Simulation summary

reaction Mo(C6H6)* → Mo(cyclo[CCHCHCHCHCH])* + H* on tetragonal MoSi2(112) by non-spin-polarized r2SCAN+rVV10//rev-vdW-DF2 in VASP (remark: the same calculation in rev-vdW-DF2 missed its lab check; these minima needn't be the lowest) → forward activation energy from the local minimum immediately preceding the transition state 2.021 eV, reverse barrier from the local minimum just after the transition state 0.964 eV
the reaction H2O* + F* → HF* + OH* on Ir(111) precovered with 13.6 F per nm², 1.03 nm² cell by RPBE//rev-vdW-DF2 (remark: the clean surface's value is doubtful; the barrier may be too low, as DFT didn't follow the whole path) → TS energy shift, covered minus clean surface, gas-referenced -0.45 eV
the aqueous cleavage of the Ge-Ge bond of Ge(GeH3)F2-GeH3 (a cluster model of germanium) by HF2⁻, 3 further explicit waters, etchant at 1 mol/L, associative path by LC-ωPBE-D3(BJ)/SMD//B3LYP-D4 (remark: this method missed its lab check; the change with temperature is unreliable; the vibrations don't confirm a saddle; B3LYP-D4 and ωB97M-V disagree, so the saddle may be misplaced; ωB97M-V's barriers for Ge and SiGe are far above those from measured etch rates) → log₁₀(k_TST/s⁻¹) per bond (80 °C, [etchant] = 1 M) -11.0
Al1 Cu1 Pt2 (P4/mmm, tetragonal), r²SCAN geometry by HSE → Sharvin conductance per unit area through the (001) plane 0.476 ×10¹⁵ S/m², Sharvin conductance per unit area through the (100) plane 0.356 ×10¹⁵ S/m², Sharvin conductance per unit area through the (110) plane 0.348 ×10¹⁵ S/m², Sharvin conductance per unit area through the (101) plane 0.441 ×10¹⁵ S/m², Sharvin conductance per unit area through the (111) plane 0.415 ×10¹⁵ S/m²
diamond cubic Si (Fd-3m), Al on Si's site next to Ge on Si's site, charge -1, atom: Al with 3 Si at 2.41 Å and 1 Ge at 2.43 Å, part of the defect by r2SCAN ΔSCF (remark: such values missed their lab check, which had only other elements; one k-point can split like atoms by about 0.3 eV) → Al 2p XPS chemical shift vs. Al on the Si site (q = -1) 0.06 eV, initial-state contribution to the Al 2p core-level shift relative to substitutional Al on the Si site in charge state -1 0.07 eV, final-state screening term in ΔEB(Al 2p) relative to Al_Si(q = -1) -0.01 eV
aqueous oxidation of the Ge-Ge bond of Ge(SiH3)2(OH)-GeH3 (a cluster model of SiGe) by HO2⁻, 3 additional explicit water molecules, 1 M etchant, stepwise oxidation, alternative to the lowest pathway found by LC-ωPBE-D3(BJ)/SMD//B3LYP-D4 (remark: this method missed its lab check; ωB97M-V's barriers for Ge and SiGe are far above those from measured etch rates) → Gibbs free energy barrier at 25 °C (largest rise from the reactants or any preceding minimum) 111.8 kJ/mol
clean (0001) facet of Ru, MoO2Cl2 adsorbed on a full inhibitor layer of butylphosphonic acid (bound by BuPO3H2 → PC4H10O3* + ½ H2; 5.7 per nm²), lateral cell area: 1.57 nm² by transition-state theory on r2SCAN+rVV10 (remark: not checked against measurements; the adsorbed precursor is ionized, so this holds only at about one per cell; the reference layer relaxed to a lower form; with estimated vibrations) → Arrhenius activation energy Ea,des for desorption of the intact molecule, T = 400 °C 0.79 eV, log10 of the prefactor of molecular desorption in s⁻¹ at 400 °C 16.4, decadic logarithm of the molecular desorption rate constant in s⁻¹ at 250 °C 8.8, decadic logarithm of the molecular desorption rate constant in s⁻¹ at 400 °C 10.5, decadic logarithm of the molecular desorption rate constant in s⁻¹ at 550 °C 11.6
GaP(001)-(2×2), H-covered, reaction Al(CH3)3(g) + H* → Al(CH3)2* + CH4(g) (exchange with a surface group; the molecule's C atom bonds to the surface group's H atom, and the rest of the molecule stays on the surface) at a surface P atom, every dimer bearing a single H, lateral cell area of 1.18 nm² by HSE06-D3(BJ)//r2SCAN+rVV10 (remark: not checked against measurements) → adsorption energy before reaction, E(adsorbed) − E(separated) -1.23 eV, overall reaction energy, from separated reactants to separated products -1.03 eV, reaction energy from separated reactants to adsorbed products, before desorption -1.30 eV, product desorption energy 0.27 eV
GaN in the B4 (wurtzite) structure, (0001) film, +3% epitaxial strain by r2SCAN+rVV10 (remark: not checked against measurements) → kt² 3.8 %
BHOH(ads) → BH(ads) + OH(ads) on Mo(110) by RPBE//rev-vdW-DF2 → activation energy from the adsorbed reactant 1.19 eV
B3 Ru2 (P63/mmc, hexagonal) by r2SCAN + Boltzmann transport (remark: this method missed its lab check) → electrical resistivity due to phonon scattering at 373 K, current along a 5.86 micro-ohm cm, c-axis phonon-limited resistivity at 373 K 11.6 micro-ohm cm, orientationally averaged phonon-limited resistivity at 373 K 7.02 micro-ohm cm
bare AlN(10-10) surface, surface N atom (bonded to H and 3 Al; level with the adsorbate-free surface's top heavy atom) beside reacted iPrOH (split into C3H7O (on Al) and H (on N)), coverage 1.08 × 10¹⁴ cm⁻² by r2SCAN on r2SCAN+rVV10 geometries (remark: other products may be lower) → ground-state q_Bader(N) -2.04 e, Bader charge on core-ionised N, counting the hole's positive charge -1.60 e
gas-phase reaction InH2F → InH2 + F by a collision-limit estimate on ωB97M(2)//PBE0-D3(BJ) (remark: not checked against measurements) → upper limit of log10 k∞ (k∞ in s⁻¹) at 200 °C -38.2, upper limit of log10 k∞ (k∞ in s⁻¹) at 300 °C -28.7, upper limit of log10 k∞ (k∞ in s⁻¹) at 400 °C -22.0
reaction CHNH* → CNH* + H* on Si-terminated ZrSi2(021) (axes c < a < b) by rev-vdW-DF2 → C–H distance in the transition state, breaking bond 1.57 Å, imaginary frequency of the transition state (magnitude, rigid slab) 1100 1/cm, transition-state net Bader charge of the adsorbate -1.97 e, ZPE difference between transition state and initial state -0.17 eV
Ga2O3 in the amorphous state, O atom (bonded to 3 Ga; 2.72 Å from the defect) at an O vacancy holding one H (charge -1; as H on metal; the missing O was bonded to 3 Ga; nearest metals Ga at 1.1 Å, Ga at 1.6 Å, Ga at 2.5 Å, Ga at 3.1 Å and Ga at 3.4 Å) by LAK on r2SCAN geometries (remark: such values missed their lab check; a learned potential made the glass; metals trap two of the electrons, and in HSE06 such forms are almost never as stable as charge +1) → ¹⁷O quadrupole coupling constant (C_Q) 6.09 MHz
third transition state in the aqueous cleavage of the Si-N bond of Si(NHSiH3)(OSiH3)(OH)-NHSiH3 (a cluster model of silicon oxynitride) by acid hydrolysis with H3O⁺, 3 further explicit waters, etchant at 1 mol/L, associative path; at this point: H transfer by ωB97M-V/SMD//B3LYP-D4 → bond order (Wiberg) of the Si–N linkage to the departing fragment 0.40, net atomic charge of the silicon centre from intrinsic atomic orbitals 1.81 e, IAO atomic charge on the departing N atom -0.93 e
supported Sn_5 cluster on a graphene sheet, most stable 3D or vertical isomer by r2SCAN+rVV10 → shortest intracluster Sn–Sn distance 2.81 Å, closest contact with a surface C atom 3.57 Å, net atomic charge summed over the cluster, Bader method 0.05 e, net Hirshfeld spin moment of the cluster 0.0 μB, energy to detach the cluster from the support with its shape held frozen (positive if bound) 0.57 eV
cleavage of the Si–H bond in the Si(GeH3)(SiH3)2–H cluster model of SiGe by OH⁻ in aqueous solution, 3 additional explicit water molecules, 1 M etchant, associative mechanism by LC-ωPBE-D3(BJ)/SMD//B3LYP-D4 (remark: this method missed its lab check) → relative Gibbs energy of the pre-reactive complex (25 °C, separated reactants as zero) 32.2 kJ/mol, G_rel of the 1st TS (forming Si–O bond, 25 °C, zero at separated reactants) 62.0 kJ/mol, Gibbs free energy change for forming the intermediate adduct from the separated reactants at 25 °C 42.1 kJ/mol, free energy of the Si–H cleavage/H-transfer transition state TS2 at 25 °C relative to the reactants at infinite separation 87.6 kJ/mol, Gibbs free energy of the product complex relative to the separated reactants at 25 °C -46.2 kJ/mol
the reactant complex of the gas-phase reaction HfCpCl3 + Si(NH2)4 → Hf(NHSi(NH2)3)CpCl2 + HCl, singlet; second reactant: a molecular model of an amino group; surface modeled: silicon nitride by r2SCAN-D4//ωB97X-D3(BJ) (remark: not checked against measurements) → ΔH(298 K) relative to separated reactants -115.8 kJ/mol
Zn1 Zr1 (Pm-3m, cubic) by RPBE//rev-vdW-DF2 (remark: not checked against measurements) → ΔHf(298 K), harmonic approximation -0.272 eV per atom
gas-phase dissociation Sn(NEtMe)2 → Sn(NEtMe) + NEtMe by B2GP-PLYP-D3(BJ)//ωB97X-D3(BJ) (remark: not checked against measurements) → BDE(0 K) 2.60 eV
the aqueous conversion of [Zn(NH2OH)(OH)(H2O)4]⁺ (octahedral, singlet, ligand bound by 1 amine N, protonated at O on N) to [Zn(NH2OH)(OH)(H2O)2]⁺ (tetrahedral, singlet, ligand bound by 1 amine N, protonated at O on N), balanced by liquid water; ligand, in any protonation state: hydroxylamine by PBE0-D3(BJ)/SMD//B3LYP-D4 with no outer waters (remark: not checked against measurements) → Gibbs energy change under standard-state conditions at 25 °C 1.2 kJ/mol
CuAu-ordered Ga0.5Al0.5As (P-4m2, tetragonal), Ba on the Ga site (Ba(Ga)), ordered structure, atoms exchanged with the bulk elements by rev-vdW-DF2 with HSE06 band edges (remark: not converged with the cell's size; not checked against measurements) → ΔHf (EF = E_VBM + Eg/2) 1.30 eV, lowest-formation-energy charge state at midgap -1 e
gaseous Ru(PhEt)(C4H6)⁻, doublet, anion of: (butadiene)(ethylbenzene)ruthenium by ωB97X-D3(BJ) (remark: the ion is at best metastable) → E_ZPE 6.631 eV